First-principles data

When ordered Si₀.₄₃₇₅Ge₀.₅₆₂₅ (P3m1, No. 156) (uniaxial [0001] strain of +0.8%) is calculated with Tersoff (force field), the average volume per atom is 22 Å³ per atom. When CoWF₆ (R3̄, No. 148) is calculated with HSE12s, the average volume per atom is 14 Å³ per atom. When RbSc₂F₇ (Cmmm, No. 65) is calculated with PET-MAD-S 1.6 (machine-learned potential), the average volume per atom is 14 Å³ per atom. When ordered Zn₀.₇₅Cd₀.₂₅S₀.₂₅Te₀.₇₅ (Cm, No. 8) is calculated with DFT-r2SCAN, the average volume per atom is 28 Å³ per atom. We ran SCAN on RuPdNi2Si2 (P4mm) and found that its average volume per atom is 12 Å³ per atom. We ran DFT (LDA) on Cu₂HgPbSSe₃ (Cm, No. 8) and found that its average volume per atom is 23 Å³ per atom. We ran MACE-MPA-0 (machine-learned potential) on V₃InO₆ (R3, No. 146) and found that its average volume per atom is 11 Å³ per atom. We ran DFT-PBEsol on NaAlPb₂O₆ (R3, No. 146) and found that its average volume per atom is 12 Å³ per atom.